First-principles data

Calculations on the reaction O-H* + Ta(NMe2)5 → O-Ta(NMe2)4* + HNMe2 (Ta(NMe2)5 = pentakis(dimethylamido)tantalum) on methylated amorphous SiO2 with 2.8 Si-CH3/nm² and 1.4 OH/nm² (model of SiOCH) (1.45 nm² cell) with ωB97M-V//r2SCAN+rVV10 (remark: not checked against measurements; one patch of a glass that a learned potential made; the slab may have a lower form) yield a reaction energy (from the separated reactants to the adsorbed products) of -1.90 eV, a reaction energy (from the separated reactants to the separated products) of -1.50 eV and a desorption energy of the gaseous product of 0.40 eV. Calculations on the substitutional Ti-Ti pair on Mo sites in molybdenum (Mo) in Im-3m, cubic (108-site supercell, 5.24 Å apart, on lattice sites 5.23 Å apart, sharing no host neighbours) with r2SCAN yield a change in the relaxation volume on pairing of 0.1 Å³, a largest displacement of a host atom of 0.02 Å, a Bader charge of Ti of 1.20 e, a shortest Ti-Mo distance of 2.74 Å and a displacement of Ti off the lattice site of 0.00 Å. With PBE0-D3(BJ) on r2SCAN+rVV10 geometries, we obtain for the reaction Hf-O + HCl → Hf-Cl + H-O of one molecule with one Hf-O bond in HfSiO4 in the amorphous state (at one 1.95 Å bond picked for a low product, with the attacked Hf bonded to 6 O, and the leaving O to 2 Hf at an angle of 107° to the bond) (remark: a learned potential made the glass) a theoretical gap of the cell at Γ (before the molecule comes) of 6.72 eV. With PBEsol on HSE06 geometries, we obtain for C_i–F_i in 4H-carborundum (4H polytype, charge -2, spin 1/2, about Cs symmetry, nucleus: Si with 5 C at 1.86 to 1.95 Å, 1.87 Å from the atom with the most spin) a net spin on the atom (in its Voronoi cell) of 0.005 electrons. Calculations on the surface reaction SiI_ads → I_ads + Si_ads on the mixed Co–Si termination of CoSi(100) with RPBE//rev-vdW-DF2 yield an activation barrier from the adsorbed reactant of 0.16 eV. With transition-state theory on r2SCAN+rVV10 (no better than guessing on published processes), we obtain for the initial uptake of (1-ethyl-1,4-cyclohexadiene)(ethylbenzene)ruthenium after the inhibitor aniline (100 Pa; a full layer wherever it stays) on uncovered Ru(0001) compared with a SiOCH surrogate, methylated amorphous SiO2 carrying 2.8 Si-bound CH3 and 1.4 OH per nm² (precursor at 10 Pa) (remark: this method missed its lab check on sticking probabilities; first steps on ideal surfaces, not a film's selectivity; one patch of a glass that a learned potential made; the limits are for a further step that takes 1 s or no time; the slab may have a lower form; this approach missed its lab check on selectivity; uptake on Ru(0001) is rough; uptake on SiOCH is rough) a lower limit of log10 of the uptake rate on Ru(0001) over that on SiOCH (150 °C) of 2.8, a lower limit of log10 of the uptake rate on Ru(0001) over that on SiOCH (250 °C) of 2.7, a lower limit of log10 of the uptake rate on Ru(0001) over that on SiOCH (350 °C) of 2.6, a upper limit of log10 of the uptake rate on Ru(0001) over that on SiOCH (150 °C) of 4.8, a upper limit of log10 of the uptake rate on Ru(0001) over that on SiOCH (250 °C) of 6.8 and a upper limit of log10 of the uptake rate on Ru(0001) over that on SiOCH (350 °C) of 7.4. Calculations on the gas-phase EI fragmentation pathway RuI2(CO)3 + e⁻ → RuI(CO)3 + I⁺ + 2e⁻ with PBE0-D3(BJ)//ωB97X-D3(BJ) (remark: not checked against measurements; includes a large, rough spin-orbit shift) yield a thermochemical threshold energy at 0 K of 12.38 eV. With HSE06, we obtain for the tetragonal (P42/nmc) phase of Hf0.5Zr0.5O2 doped with Lu on 12.5% of cation sites, with 3.12% of the O sites vacant for charge compensation (stress-free, one quasi-random Hf14Zr14Lu4O62 cell) (remark: not checked against measurements) a mean optical permittivity of 4.48. Calculations on the dissociative attachment of a free electron to ZrHCl2 (gas phase, products ZrCl2⁻ and H) with CCSD(T)//ωB97X-D3(BJ) (remark: not checked against measurements) yield a thermochemical threshold energy at 0 K of 1.53 eV. Calculations on the beryllium–chlorine neutral-atom pair in isolation (lowest electronic state found, relative to the separate atoms) with scalar-relativistic ωB97M-V (remark: not checked against measurements) yield an interaction energy (0.3 Å apart) of 769.9 eV, an interaction energy (0.35 Å apart) of 541.3 eV, an interaction energy (0.4 Å apart) of 388.3 eV, an interaction energy (0.45 Å apart) of 284.7 eV, an interaction energy (0.5 Å apart) of 213.8 eV and an interaction energy (0.6 Å apart) of 129.4 eV. With rev-vdW-DF2, we obtain for CCCO* dissociation into C2* and CO* on Ru(10-15) (remark: this method missed its lab check) an activation barrier from the adsorbed reactant of 0.24 eV. With LDA on r2SCAN+rVV10 geometries, we obtain for a substrate-free HfO2 film 5 cation layers thick, cut parallel to the (101) plane of the tetragonal P42/nmc crystal (indexed on a 3.6 × 3.6 × 5.2 Å cell, with 5 H2O taken up on each face per 45 Å² cell) (remark: not checked against measurements; it may have no barrier to the lower form; some molecules are loosely bound and turn easily; sensitive to the arrangement of H; only metastable) a magnitude of the difference between its faces' vacuum levels of 0.00 eV. With r2SCAN with semicore states, we obtain for an O atom (bonded to 3 In and 1 Zn at 2.04 to 2.16 Å) in reduced-density amorphous InGaZnO4 (ρ = 5.24 g cm⁻³) (defect-free, quenched sample 4) (remark: such values missed their lab check; a learned potential made the glass) a quadrupole coupling C_Q of ¹⁷O of -0.83 MHz. Calculations on an ordered monolayer of the phosphonic acid C8H19O3P (R-PO(OH)2 → RPO3H* + ½ H2, R = octyl) on bare Co(0001) surface (3.17 molecules per nm², 1 per cell) with BEEF-vdW on rev-vdW-DF2 geometries (remark: this kind of calculation missed its lab check; such changes were mostly too negative) yield a change in work function on coating of -0.93 eV. Calculations on an O atom (bonded to 1 Al at 1.82 Å, 2 Ti at 1.99 to 2.23 Å and 1 Hf at 2.08 Å; 1.0 Å outside the electrode's outer plane) in a stack of Ti3AlC(001)/a-HfO2/Ti3AlC(001) stack with r2SCAN ΔSCF (remark: atoms' shifts narrowly missed their lab check; one small model of the interface; the stack's own moments are left out; the oxide's binding energies are probably too high) yield a core-level O 1s binding energy (from the Fermi level, calibrated to one measured line) of 531.08 eV. Calculations on Si occupying a single Ni vacancy 0.7 Å below the NiSi2(111) surface with Si termination with rev-vdW-DF2 (remark: this method missed its lab check on pure metals) yield a substitution energy (Si taken from solid Si, Ni returned to ferromagnetic solid Ni) of 2.13 eV and a segregation energy (from the like site 3.8 Å deep, negative if this site is favored) of -0.83 eV. Calculations on purple plague (AuAl2) in Fm-3m ((111) top surface, current in that plane and perpendicular to [10-1], single crystal with fully diffuse surfaces) with r2SCAN + a Boltzmann size-effect model (remark: not checked against measurements; its bulk resistivity comes from a calculation that missed its lab check) yield a square-wire resistivity at 295 K (5 nm wide) of 26.0 μΩ cm, a square-wire resistivity at 295 K (10 nm wide) of 15.8 μΩ cm and a square-wire resistivity at 295 K (20 nm wide) of 10.7 μΩ cm. Calculations on SiF3I adsorbed on Si/Ti-terminated C54-TiSi2(131) (axes a < b < c) with RPBE//rev-vdW-DF2 (remark: the same calculation in rev-vdW-DF2 missed its lab check) yield an adsorption energy (negative if bound) of -0.02 eV and a formation energy (against HF(g), SiH4(g), HI(g) and H2(g)) of -4.00 eV. Calculations on N on O's site in wurtzite ZnO in P63mc (charge +2, spin 1/2, about Cs symmetry, nucleus: Zn with 2 O at 1.91 Å, 1 N at 1.93 Å and 2 Zn at 2.75 Å, 1.93 Å from the atom with the most spin) with DD-PBE0 on HSE06 geometries (remark: this charge is never the stable one) yield a quadrupole coupling eQVzz/h of ⁶⁷Zn of 47.9 MHz and a net spin on the atom (in its Voronoi cell) of 0.003 electrons. With HSE06, we obtain for L12 Al3Lu in Pm-3m, cubic (r2SCAN structure) a ballistic conductance per area (across the (001) plane) of 0.577 ×10¹⁵ S/m², a ballistic conductance per area (across the (110) plane) of 0.571 ×10¹⁵ S/m² and a ballistic conductance per area (across the (111) plane) of 0.546 ×10¹⁵ S/m². Calculations on bis(dimethylamino)dimethylsilane adsorbed on bare W(110) (1.13 nm² cell) with optB88-vdW//r2SCAN+rVV10 (remark: not checked against measurements) yield a molecular adsorption energy (negative if bound) of -1.61 eV. With PBEsol, we obtain for wurtzite GaN with Ca on 4.17% of the cation sites and Si on 4.17% of the cation sites (stress-free, one quasi-random Ga44Ca2Si2N48 cell) (remark: the same calculation in r2SCAN+rVV10 missed its lab check) an optical permittivity perpendicular to c of 5.83 and an optical permittivity along c of 6.00. Calculations on e + Zr(SiH3)Cl3 → SiH3 + ZrCl3+ + 2e (dissociative ionization, gas phase) with CCSD(T)//ωB97X-D3(BJ) (remark: not checked against measurements) yield a thermochemical threshold energy at 0 K of 10.24 eV. Calculations on trimethylaluminium adsorbed on H/O/TiN(111) with a full O layer on the next-layer N sites and an H:O ratio of 1:3, H sitting on O (0.93 nm² cell) with RPBE//r2SCAN+rVV10 (remark: not checked against measurements) yield a molecular adsorption energy (negative if bound) of -0.37 eV. Calculations on gaseous MoCl3Br⁺ (cation of: bromotrichloromolybdenum) with ωB97M-V//ωB97X-D3(BJ) yield a ground-state spin multiplicity of 2. With rev-vdW-DF2, we obtain for cyclo[CH(SiH3)CHCHCHCH](ads) → Cp(ads) + SiH3(ads) on the mixed Ru/Si-terminated (110) surface of CsCl-structured RuSi (remark: this method missed its lab check; it probably has a faster way to split) an activation barrier from the adsorbed reactant of 1.01 eV and an energy of the transition state relative to the gas-phase reactant of -1.46 eV. With optB88-vdW//rev-vdW-DF2, we obtain for the reaction Rh(acac)3* → Rh(CH3C(O)CHC(CH2)O)(acac)2* + H* on Rh(111) precovered with 5.7 CO per nm² (1.57 nm² cell, acac: acetylacetonate) (remark: the same calculation in rev-vdW-DF2 missed its lab check on clean surfaces' barriers) an activation barrier from the adsorbed reactant of 0.46 eV and an energy of the transition state less that on the clean surface, both relative to the gas of -0.22 eV. Calculations on the recoil ejection of N from the surface of β-Si3N4(0001) covered with OH (6.0 nm⁻²) and NH (6.0 nm⁻²) (kick along the outward normal to the N atom, which has 3 N-Si bonds to the surface and lies 1.18 Å below the highest atom, 1.50 nm² cell at 0 K) with PBEsol on r2SCAN geometries (remark: not checked against measurements) yield a frozen-atom removal energy (to take neutral N far away with every atom frozen) of 11.86 eV. With r2SCAN with spin–orbit coupling, we obtain for CaPt5 in P6/mmm, hexagonal (remark: not checked against measurements) a product ρλ of resistivity and mean free path (constant mean free path, along a) of 16.5 ×10⁻¹⁶ Ω m², a product ρλ of resistivity and mean free path (constant mean free path, along c) of 10.7 ×10⁻¹⁶ Ω m² and a product ρλ of resistivity and mean free path (constant mean free path, averaged over directions) of 14.0 ×10⁻¹⁶ Ω m². Calculations on Si dangling bond back-bonded to one Ge, one O and one Si near the interface of HfO2/SiO2 on Si0.75Ge0.25(001) pseudomorphically strained to Si (0.6 Å into the Si0.75Ge0.25 from interface 1, the upper (001) face of Si0.75Ge0.25 against SiO2, total charge +1, reaction: Si-H + H on an anion → bare Si + H2) with HSE06 + transition-state theory with a kT/h prefactor (remark: one path at one site in one model; this method missed its lab check) yield a log10 of the zero-point-corrected reverse rate per second (at 125 °C) of 9.0 and a log10 of the zero-point-corrected reverse rate per second (at 400 °C) of 10.8. Calculations on interstitial Mg in α-Al2O3 in R-3c (charge +2, no free-carrier scattering, averaged over directions) with r2SCAN + T-matrix and Boltzmann transport (remark: this method missed its lab check on dopants that give free carriers; the defect's scattering is probably a little low) yield a lattice thermal conductivity at 300 K (1e17 defects/cm³) of 39.5 W/(m K), a lattice thermal conductivity at 300 K (1e18 defects/cm³) of 39.4 W/(m K), a lattice thermal conductivity at 300 K (1e19 defects/cm³) of 38.5 W/(m K), a lattice thermal conductivity at 300 K (1e20 defects/cm³) of 32.4 W/(m K) and a lattice thermal conductivity at 300 K (1e21 defects/cm³) of 19.1 W/(m K). Calculations on an O atom (neighbours Ga at 1.90 Å (which has 3 O), Ga at 1.90 Å (4 O), In at 2.18 Å (5 O), In at 2.53 Å (6 O); 3.23 Å from the defect) at an O vacancy holding one H (charge 0; as H on metal; the missing O was bonded to 1 Ga and 3 Zn; nearest metals Zn at 1.7 Å, Ga at 1.8 Å, Zn at 2.0 Å, In at 3.2 Å and Ga at 3.5 Å) in amorphous In-Ga-Zn oxide (In:Ga:Zn = 3:2:1) with LAK on r2SCAN geometries (remark: a learned potential made the glass; this form is never the stable one in HSE06) yield a net s spin on the atom (in its PAW sphere) of 0.004 electrons and a net p spin on the atom (in its PAW sphere) of 0.063 electrons.